Simulation summary

* amorphous In-Ga-Zn oxide (In:Ga:Zn = 1:3:2), O atom (bonded to 1 In and 2 Ga; 3.01 Å from the defect) at an O vacancy holding one H (charge +1; as H on metal; the missing O was bonded to 2 Ga and 1 Zn; nearest metals Ga at 1.7 Å, Zn at 1.9 Å, Ga at 2.1 Å, Ga at 2.9 Å and In at 3.5 Å): r2SCAN meta-GGA (remark: such values missed their lab check; a learned potential made the glass) quadrupole coupling C_Q of ¹⁷O 5.04 MHz, field-gradient asymmetry η 0.75
* regular Hf-O bonding site near the all-amorphous interface of HfO<sub>2</sub> on InGaZn<sub>4</sub>O<sub>7</sub>, 0.9 Å into the amorphous HfO2 from interface 1, total charge 0, reaction: Hf-O + H2 → Hf-H + H-O: HISS (remark: one path at one site in one model; the reactants have a lower arrangement; not checked against measurements) energy of the initial state relative to the neutral site alone and H2 in the gas 1.09 eV
* gas-phase dissociative ionization e⁻ + Hf(NMe2)3(OH) → Hf(NMe2)2(OH)⁺ + NMe2 + 2 e⁻: ωB97M-V//ωB97X-D3(BJ) (remark: not checked against measurements) thermochemical threshold energy at 0 K 9.67 eV
* bare, unpassivated (110) NiAl, C atom (bonded to 2 H, N and C; one of 2 alike) of intact adsorbed HNEt2, coverage 1.08 per nm²: PBEsol ΔSCF on r²SCAN+rVV10 geometries (remark: its lab check passed, but had no case like this; the hole is probably overscreened in this small cell) core-level C 1s binding energy (from the Fermi level, calibrated to one measured line) 285.98 eV
* interstitial O in amorphous In-Zn-O with an In/Zn atomic ratio of 1/3, charge -1, with O bonded to Zn at 1.92 Å, Zn at 1.97 Å, Zn at 2.13 Å: r2SCAN meta-GGA (remark: a learned potential made the glass; a lower form of another sort isn't counted) Bader charge of that O -1.07 e
* nickel monosilicide in Pnma, orthorhombic, Al diffusion via vacancies, on Si's site, paired with a vacancy of Si, axes b < a < c: PBEsol on r²SCAN geometries (remark: the same calculation in r2SCAN missed its lab check; an upper bound) activation energy of diffusion at a fixed vacancy concentration 1.49 eV
* the gas-phase ligand exchange WOCl4 + Al(CH3)3 → WO(CH3)Cl3 + Al(CH3)2Cl: transition-state theory with Eckart tunneling on r²SCAN-D4//ωB97X-D3(BJ) (remark: not checked against measurements; overstated, as the saddle lies below the reactants) log10 of the rate constant in cm³ molecule⁻¹ s⁻¹ (100 °C, high-pressure limit) -12.1, log10 of the rate constant in cm³ molecule⁻¹ s⁻¹ (200 °C, high-pressure limit) -12.7, log10 of the rate constant in cm³ molecule⁻¹ s⁻¹ (300 °C, high-pressure limit) -13.1, log10 of the rate constant in cm³ molecule⁻¹ s⁻¹ (400 °C, high-pressure limit) -13.4
* *CH<sub>2</sub>OH → *CHOH + *H on NbSi<sub>2</sub>(10-12) (Si-terminated): harmonic transition-state theory on rev-vdW-DF2 (remark: this method missed its lab check on barriers; the surface itself rearranges) log10 of the backward rate constant in s⁻¹ (300 °C, per site at unit coverages) 6.8